| Formula | System | Functional | D(E) averaged from about 0.4 eV below to about 0.4 eV above E_F [states/eV per atom] |
|---|---|---|---|
| Mo₆NS₁₁Se₁₂Ta₆ | isolated sheet | optB86b-vdW | 0.484 |